Compound & System & Theory & Remark & Overall diffusion barrier along the optimal minimum-energy path (MEP) through the glass, referenced to the lowest-energy site [eV] \\
\hline
amorphous TiSi2O6 & one He atom, at one cell's bottleneck, in a ring of 3 Ti, 3 Si and 6 O atoms, centred 2.26 Å from the nearest atom of the undisturbed glass, closest contact He to O 2.40 Å & r2SCAN on r2SCAN+rVV10 geometries & not checked against measurements; a learned potential made the glass; counted from a lower form of the glass & 0.29 \\